According to r2SCAN meta-GGA, β-B2O3 [Cmc21] has a κ$_{ph}$ anisotropy (most conductive over least conductive direction) at room temperature in r2SCAN of 1.2, a r2SCAN phonon thermal conductivity κ$_{ph}$ in the direction of poorest heat conduction at room temperature of 99.30 W/(m K), a ⟨Γ/ω⟩ (phonon BTE, r2SCAN, 300 K) of 0.3 %, a LTC in the direction of easiest heat flow at room temperature from the phonon Boltzmann equation at the r2SCAN level of 117.34 W/(m K), a phonon mean free path at 50% cumulative lattice thermal conductivity at room temperature (BTE, r2SCAN) of 163.1 nm and an isotope-pure κ$_{ph}$ at room temperature, averaged over directions (BTE, r2SCAN) of 113.76 W/(m K).
According to HSE06 hybrid DFT, InCr$_{3}$Se$_{6}$ [R-3, No. 148] has a computed energy gap of 0.49 eV.